At the DFT-r2SCAN level, Cu5Sb2 (space group Ibam) shows an electrons per atom (filled shells, Cu 3d) of 9.8, a band centre from the Fermi level (filled shells, Cu 3d) of -3.49 eV, an electrons per atom (filled shells, Sb 5s) of 1.7, a band centre from the Fermi level (filled shells, Sb 5s) of -10.02 eV, an electrons per atom (filled shells, Sb 5p) of 3.9 and a band centre from the Fermi level (filled shells, Sb 5p) of -4.26 eV.

At the r2SCAN+rVV10 level, NaAcTe2 (space group R-3m) shows an electrons per atom (filled shells, Ac 6d) of 1.9, an electrons per atom (filled shells, Ac 5f) of 0.4, a band centre from the valence band top (filled shells, Ac 5f) of -1.90 eV, an electrons per atom (filled shells, Te 5s) of 1.7, a band centre from the valence band top (filled shells, Te 5s) of -9.64 eV and an electrons per atom (filled shells, Te 5p) of 4.7.

According to DFT-r2SCAN, Hf3Sn (space group P63/mmc) has an electrons per atom (filled shells, Hf 5d) of 3.1, a band centre from the Fermi level (filled shells, Hf 5d) of -1.92 eV, an electrons per atom (filled shells, Sn 5s) of 1.2, a band centre from the Fermi level (filled shells, Sn 5s) of -8.53 eV, an electrons per atom (filled shells, Sn 5p) of 3.0 and a band centre from the Fermi level (filled shells, Sn 5p) of -3.45 eV.

According to DFT-r2SCAN, Y2Ir3PtGe4 (space group P-4m2) has an electrons per atom (filled shells, Y 4d) of 2.0, a band centre from the Fermi level (filled shells, Y 4d) of -2.83 eV, an electrons per atom (filled shells, Ir 5d) of 8.1, a band centre from the Fermi level (filled shells, Ir 5d) of -3.22 eV, an electrons per atom (filled shells, Pt 5d) of 8.9 and a band centre from the Fermi level (filled shells, Pt 5d) of -4.27 eV.

According to DFT-r2SCAN, Ag2HF3 (space group P-1) has an electrons per atom (filled shells, Ag 4d) of 9.9, a band centre from the valence band top (filled shells, Ag 4d) of -1.42 eV, an electrons per atom (filled shells, H 1s) of 0.3, a band centre from the valence band top (filled shells, H 1s) of -8.10 eV, an electrons per atom (filled shells, F 2p) of 5.7 and a band centre from the valence band top (filled shells, F 2p) of -4.15 eV.

According to r2SCAN+rVV10, SrBi2Cu2O4Te2 (space group I4/mmm) has an electrons per atom (filled shells, O 2p) of 5.0, a band centre from the Fermi level (filled shells, O 2p) of -1.98 eV, an electrons per atom (filled shells, Te 5s) of 1.9, a band centre from the Fermi level (filled shells, Te 5s) of -11.28 eV, an electrons per atom (filled shells, Te 5p) of 4.5 and a band centre from the Fermi level (filled shells, Te 5p) of -2.82 eV.

According to DFT-r2SCAN, CsZnBe3F9 (space group P-6c2) has an electrons per atom (filled shells, Cs 5p) of 5.9, a band centre from the valence band top (filled shells, Cs 5p) of -4.26 eV, an electrons per atom (filled shells, Zn 3d) of 10, a band centre from the valence band top (filled shells, Zn 3d) of -2.00 eV, an electrons per atom (filled shells, F 2p) of 5.7 and a band centre from the valence band top (filled shells, F 2p) of -2.30 eV.

According to DFT-r2SCAN, Bi2GaAlO6 (space group P21/c) has an electrons per atom (filled shells, Bi 6s) of 1.8, a band centre from the valence band top (filled shells, Bi 6s) of -8.47 eV, an electrons per atom (filled shells, Bi 6p) of 1.2, a band centre from the valence band top (filled shells, Bi 6p) of -4.13 eV, an electrons per atom (filled shells, Ga 4s) of 0.5 and a band centre from the valence band top (filled shells, Ga 4s) of -6.88 eV.